wurtzite GaN, F_i-F_i, charge -1, spin 1/2, about Cs symmetry, nucleus: F with 1 Ga at 1.92 Å, part of the defect, 2.28 Å from the atom with the most spin, mean of 2 alike
functional: HSE06
remark: in a test radical the isotropic part was over 25% off the all-electron value
Fermi contact hyperfine constant for ¹⁹F: 144 MHz
anisotropic hf coupling A_aniso of ¹⁹F (A∥ = A_iso + 2A_aniso): 70.1 MHz

reaction SiHI2* → SiHI* + I* on Si-terminated ZrSi2(021) (axes c < a < b)
functional: RPBE//rev-vdW-DF2
transition-state energy relative to the adsorbed reactant: 0.16 eV

bare RuAl(110), Cl atom (in Cl3Nb; bonded to Nb, and to Ru of the surface) of reacted NbCl5 (split into Cl3Nb (on Al and Ru) and 2 × Cl (on Al and Ru)), coverage 1.00 per nm²
functional: r2SCAN ΔSCF on r2SCAN+rVV10 geometries
remark: its lab check passed, but had no case like this; other products may be lower
Cl 2p3/2 core-level binding energy (CLBE, Fermi-level reference, aligned to one measured peak): 198.74 eV

monoclinic HfO2, Va_O-Ti_Hf, charge +1, spin 1/2, on the O site with 3 Hf at a mean 2.08 Å, about C1 symmetry, nucleus: Hf with 7 O at 2.06 to 2.27 Å, 3.32 Å from the atom with the most spin
functional: PBEsol on HSE06 geometries
integrated spin magnetization in the atom's Voronoi volume: 0.005 electrons

beta-Si3N4, Va_N defect, on the N site with 3 Si neighbours at a mean 1.74 Å, net spin 1 μB at charge -2 and 0 μB at charge -3
functional: HISS
remark: a lower electronic state was found; such values missed their lab check
PL FWHM (0 K, hole capture, initial charge -3): 0.66 eV

ZrO2 (#137), tetragonal structure, in shear on (011) along [100], other stresses relaxed
functional: r2SCAN
bond distance r_Zr–O (bond with the largest elongation, shear strain 0%): 2.399 Å
bond distance r_Zr–O (bond with the largest elongation, shear strain 1.4%): 2.442 Å
bond distance r_Zr–O (bond with the largest elongation, shear strain 2.4%): 2.491 Å
bond distance r_Zr–O (bond with the largest elongation, shear strain 3%): 2.519 Å
bond distance r_Zr–O (bond with the largest elongation, shear strain 3.5%): 2.550 Å
bond distance r_Zr–O (bond with the largest elongation, shear strain 3.9%): 2.580 Å

S-decorated O vacancy near the interface of amorphous Al2O3 on amorphous InGaZnO4, 5.1 Å into the amorphous Al2O3 from interface 1
functional: HSE06
remark: one site in one model
total spin magnetic moment (q = 0): 0.00 μ_B
length of the shortest bond formed by the S atom, with Al, charge state 0: 2.161 Å
atomic charge of S in the intrinsic atomic orbital basis, charge state 0: -0.40 e

gas-phase DI channel e⁻ + BH2(CO) → 2e⁻ + BH(CO)⁺ + H
functional: ωB97M-V//ωB97X-D3(BJ)
remark: not checked against measurements
thermochemical threshold at 0 K: 13.03 eV

model native oxide of W: a-WO3, 4.1 OH nm⁻², reaction O-H* + MoO2Cl2 → O-MoO2Cl* + HCl at a full inhibitor layer of bis(dimethylamino)dimethylsilane (bound by SiMe2(NMe2)2 + 2 H* → SiC4H13N* + C2H7N; 2.0 per nm²), less one molecule per cell,, 1.46 nm² cell, gas at 10 Pa
functional: transition-state theory on optB88-vdW//r2SCAN+rVV10
remark: not checked against measurements; from a constrained structure, not a true saddle; one patch of a glass that a learned potential made; with estimated vibrations
log10 of the site-normalised net rate (s⁻¹) at 250 °C, parallel reactions not considered: 4.2
log10 of the site-normalised net rate (s⁻¹) at 400 °C, parallel reactions not considered: 4.1
log10 of the site-normalised net rate (s⁻¹) at 550 °C, parallel reactions not considered: 4.0

dissociative electron capture by gaseous Ga(GeH3)Cl2 to give Ga(GeH3)Cl + Cl⁻
functional: B2GP-PLYP-D3(BJ)//ωB97X-D3(BJ)
remark: not checked against measurements
thermochemical threshold at 0 K: 0.72 eV

Si-Ge bond oxidation in an aqueous medium with HO2⁻ as the oxidant (SiGe represented by a Si(GeH3)2F-GeH3 cluster), 3 further explicit waters, etchant at 1 mol/L, multistep oxidation
functional: ωB97M-V/C-PCM//B3LYP-D4
remark: this method missed its lab check; rough, as its top isn't a saddle; ωB97M-V's barriers for Ge and SiGe are far above those from measured etch rates
Gibbs free energy of activation ΔG‡ at 25 °C for the greatest climb from the reactants or any previously reached minimum (whether or not on the path): 59.1 kJ/mol
log₁₀(k_TST/s⁻¹) per bond (25 °C, [etchant] = 1 M): 2.4

YF3(010), reaction Y(CH3)2* + F* → Y vacancy + YF(CH3)2(g) at a top Y atom (originally bonded to 8 F), 1.66 nm² cell
functional: ωB97M-V//r2SCAN+rVV10
remark: not checked against measurements
energy change on desorption of the etch product: 6.22 eV